DFT results

Pb2Sn2SeTe3 (space group R3m), +1% biaxial strain in the (0001) plane, other dimensions held | HSE | mean distance to the nearest neighbour: 3.112 Å | shortest distance from Se to its first shell of neighbours: 2.988 Å | longest distance from Se to its first shell of neighbours: 3.244 Å
ZrTiGe2O8 (space group Immm) | r²SCAN | lattice constant a: 5.967 Å | lattice constant b: 6.450 Å | lattice constant c: 6.578 Å | density: 5.409 g/cm³ | mean distance to the nearest neighbour: 1.926 Å
YCuOTe (space group P4/nmm) | HSE | volume: 18.7 Å³ per atom
NbRh2Al (space group P4/mmm) | HSE | density of states within about 0.2 eV of the Fermi level: 0.417 states/eV per atom | mean Fermi velocity: 7.225 10⁵ m/s | shear modulus (Hill average): 115.8 GPa | Young's modulus (Hill average): 298.5 GPa | elastic constant C11: 405.5 GPa | elastic constant C12: 135.5 GPa
Ca4Ru (space group Pm-3m) | HSE | volume: 34.8 Å³ per atom
CdGeO3 ilmenite (space group R-3) | r2SCAN+D3(BJ)-ATM | theoretical smallest direct gap: 2.535 eV
AuGaSn (space group F-43m), lattice fixed to that of NiGaSn | vdW-DF3-opt1 | theoretical band gap: 0.00 eV
PtPd2Al (space group P4/mmm), lattice fixed to that of PtPd2In | r²SCAN | lowest optical phonon at the zone centre (negative if imaginary): 66.67 cm⁻¹